Calculated properties

amorphous Ga-Zn oxide (Ga:Zn = 1:5), O atom (bonded to 2 Ga and 1 Zn; to 2 Ga and 2 Zn without the defect; 3.85 Å from the defect) at interstitial H (charge -1; as a hydroxyl; nearest metals Zn at 2.3 Å, Zn at 2.5 Å, Zn at 2.8 Å, Zn at 3.0 Å and Zn at 3.4 Å) by LAK on r²SCAN geometries (remark: such values missed their lab check; a learned potential made the glass; metals trap two of the electrons, and in HSE06 such forms are almost never as stable as charge +1; includes a lasting rearrangement of the glass) → quadrupole coupling C_Q of ¹⁷O 4.11 MHz
dimerized Si(100) (2×1) with a single H chemisorbed on every dimer atom, one impact of a neutral 5 eV H atom, 0° incidence (along the normal), aimed 0.1 Å from the top Si atom, passing an H 1.4 Å above the top at 0.58 Å and an Si at the top at 0.10 Å, slab temperature 0 K by r²SCAN molecular dynamics (remark: not checked against measurements; the total energy wasn't well conserved; one trajectory, not a mean) → kinetic energy of the reflected H 1.52 eV, share of its energy that the reflected H keeps 30.4 %
an extra Rh atom in amorphous As2Se3, charge 0, mean over cells by r²SCAN (remark: not checked against measurements; a learned potential made the glass; a lower path may be missing; the guest binds to a flaw of the glass in some cells) → barrier to migrate 10 Å from its lowest site 1.91 eV
amorphous phase of GeO2, one He atom, at one cell's bottleneck, in a ring of 6 Ge and 6 O atoms, centred 2.1 Å from the nearest atom of the undisturbed glass, closest contact He to O 2.43 Å by transition-state theory on r²SCAN+rVV10 (remark: not checked against measurements; a learned potential made the glass; uncertain by an order of magnitude or more; a real film may be far more permeable) → log10 of the permeability in mol/(m s Pa) (that cell's, dilute gas, 25 °C) -16.3, log10 of the permeability in mol/(m s Pa) (that cell's, dilute gas, 200 °C) -15.1, log10 of the permeability in mol/(m s Pa) (that cell's, dilute gas, 400 °C) -14.4
wurtzite-structure ZnS with 4.17% of its cation sites occupied by Cd, zero stress, single Zn46Cd2S48 SQS, monodomain state by GGA-PBEsol (remark: not checked against measurements) → piezoelectric constant e33 0.18 C/m², piezoelectric constant e31 -0.16 C/m², piezoelectric constant e15 -0.10 C/m², piezoelectric constant e31,f of a clamped film -0.22 C/m²
gaseous SeBr3, name: selenium tribromide by binary-encounter-Bethe (BEB) theory on G0W0 levels//ωB97X-D3(BJ) (remark: not checked against measurements) → total electron-impact ionization cross section at 10 eV 0.104 Å², total electron-impact ionization cross section at 12 eV 1.27 Å², total electron-impact ionization cross section at 15 eV 4.29 Å², total electron-impact ionization cross section at 20 eV 8.82 Å², total electron-impact ionization cross section at 30 eV 14.1 Å², total electron-impact ionization cross section at 50 eV 17.4 Å²
W substituting for Al at the coincidence interface of Al3Sc(111) with N-terminated WC-type TaN(0001), one solute atom per 0.87 nm², matched at 1:4 surface cells, rotated by 0°, TaN strained by -1.6% and -1.6% by r²SCAN (remark: this method missed its lab check; an idealized interface, with no sites tried inside the TaN; a lower, rearranged form isn't counted; the conductor would break within itself first; the fracture surfaces are metastable) → Rice-Wang change in the work of separation per solute atom (negative if embrittling) (solute on the Al3Sc fracture surface) 0.33 eV, change in the work of separation per area (solute on the Al3Sc fracture surface) 0.06 J/m²
entrance-channel complex of the gas-phase WOCl4 + CH3CH2OH → WO(CH3CH2O)Cl3 + HCl protolysis, singlet spin state by PW6B95-D3(BJ)//ωB97X-D3(BJ) (remark: not checked against measurements) → enthalpy at 298 K relative to the separated reactants -73.1 kJ/mol